DFT results

| Compound | Space group | Theory | Formation energy [eV per atom] |
|---|---|---|---|
| Mg4IrAgSn2 | P-6m2, No. 187 | rVV10 | -0.20 |